1. Ag11CuSn4 (Fmm2), neutral Ag vacancy (site 4 of 5), 32-atom cell, from the pure elements: DFT-LDA (remark: doubtful: it includes the strain energy of another functional's geometry) formation energy 0.84 eV